Computed values

Formula  System  Functional  Remark  Result
O-covered Ir(100) surface (atomic O adlayer)  1.19 nm² cell  harmonic free energies on RPBE//rev-vdW-DF2  rough, and ignores reactions  coverage in equilibrium with 10 Pa of O2 at 200 °C 13.4 per nm²; coverage in equilibrium with 10 Pa of O2 at 300 °C 13.4 per nm²; coverage in equilibrium with 10 Pa of O2 at 400 °C 7.6 per nm²
an adlayer of NH3 on Al/Ru-terminated RuAl(110)  1.01 nm² cell  harmonic free energies on RPBE//rev-vdW-DF2  not checked against measurements; rough, and ignores reactions  coverage in equilibrium with 10 Pa of NH3 at 200 °C 0.0 per nm²; coverage in equilibrium with 10 Pa of NH3 at 300 °C 0.0 per nm²; coverage in equilibrium with 10 Pa of NH3 at 400 °C 0.0 per nm²